Computed values

Ag2CdGeS4 [I-42m], (100) surface, 13.9 Å film; r2SCAN+rVV10; surface energy: 0.84 J/m2
Ca3LaGe2 (calcium lanthanum germanide) [Pmc2_1], (110) surface plane, 8.5 Å film; r2SCAN meta-GGA; surface energy: 0.88 J/m2
Fe8Si (iron silicide) [I4/mmm], (101) surface plane, 9.3 Å film; DFT-LDA (remark: doubtful: it includes the strain energy of another functional's geometry); surface energy: 4.48 J/m2
ZrNiSi (zirconium nickel silicide) [I4/mmm], (001) surface plane, 19.4 Å film; SevenNet-l3i5 (machine-learned potential); surface energy: 1.75 J/m2